Crystal  Space group  Method  Result  experiment
Li3PdIn2O6  C2/m  r2SCAN meta-GGA  theoretical smallest direct gap 0.72 eV  -
CsTiBr4  C2/c  HSE06 hybrid DFT  theoretical smallest direct gap 2.94 eV  -
Tl2HgZn2I6  P-1  r²SCAN+rVV10  theoretical smallest direct gap 2.82 eV; theoretical E_g^SOC 2.36 eV  -
ordered Ba0.5Ca0.5HPO4  P21/c  HSE06 hybrid DFT  theoretical smallest direct gap 7.32 eV; theoretical E_g^SOC 7.32 eV  -
Rb2ReBr4F2  C2/m  HSE06 hybrid DFT  theoretical smallest direct gap 2.80 eV  -
Lu4(Te4O10)(SO4)4  P-1  HSE06 hybrid DFT  theoretical smallest direct gap 5.18 eV; theoretical E_g^SOC 5.14 eV; theoretical smallest direct gap including spin–orbit coupling (SOC) 5.14 eV  -
KLiNpBr5  C2/c  HSE06 hybrid DFT  theoretical smallest direct gap 3.62 eV  -
CaIn2TiO6  R3  HSE06 hybrid DFT  theoretical smallest direct gap 4.36 eV; theoretical E_g^SOC 4.30 eV  -
HfTiO4  I41md  HSE06 hybrid DFT  theoretical smallest direct gap 4.16 eV; theoretical E_g^SOC 3.96 eV; theoretical smallest direct gap including spin–orbit coupling (SOC) 4.16 eV  HfTiO4 (orthorhombic, Pbcn): optical gap 3.42 eV (nanostructure, nanocrystalline sputtered film, allowed indirect transition, optical transmission)
KMnBrCl2  P4/mmm  HSE06 hybrid DFT  theoretical smallest direct gap 5.24 eV  -
HgInGaSe4  I-4  HSE06 hybrid DFT  theoretical smallest direct gap 1.68 eV; theoretical E_g^SOC 1.53 eV; theoretical smallest direct gap including spin–orbit coupling (SOC) 1.53 eV  -
Cs2CaZn2S4  C2/m  HSE06 hybrid DFT  theoretical smallest direct gap 3.71 eV; theoretical E_g^SOC 3.70 eV  -
Ca2BN2H  Pnma  HSE06 hybrid DFT  theoretical smallest direct gap 4.46 eV; theoretical E_g^SOC 4.23 eV  -
Fe2(SeO3)3  P63/m  HSE06 hybrid DFT  theoretical smallest direct gap 3.71 eV  -
LiMn3Ti2O10  P1  r²SCAN+U  theoretical smallest direct gap 2.32 eV  -
Rb3SrHg2F9  P-3m1  HSE06 hybrid DFT  theoretical smallest direct gap 3.94 eV; theoretical E_g^SOC 3.82 eV; theoretical smallest direct gap including spin–orbit coupling (SOC) 3.82 eV  -
RbAu2P  Cmcm  HSE06 hybrid DFT  theoretical smallest direct gap 1.66 eV; theoretical E_g^SOC 1.61 eV; theoretical smallest direct gap including spin–orbit coupling (SOC) 1.63 eV  -
K2SrZrTe4  P2/m  HSE06 hybrid DFT  theoretical smallest direct gap 0.85 eV; theoretical E_g^SOC 0.64 eV; theoretical smallest direct gap including spin–orbit coupling (SOC) 0.64 eV  -
BaZnWF7  P21/c  HSE06 hybrid DFT  theoretical smallest direct gap 3.24 eV  -
C11H11N3O  P21  r²SCAN+rVV10  theoretical smallest direct gap 2.33 eV  -
Li6Co2OF11  P1  HSE06 hybrid DFT  theoretical smallest direct gap 3.17 eV  -
KCdGeAs2  P-1  HSE06 hybrid DFT  theoretical smallest direct gap 1.44 eV; theoretical E_g^SOC 1.32 eV  -
LuTa7O19  P-6c2  r2SCAN meta-GGA  theoretical smallest direct gap 3.83 eV; theoretical E_g^SOC 3.64 eV  -
ordered Na0.5Li0.5YS2  Imma  r2SCAN meta-GGA  theoretical smallest direct gap 2.45 eV  -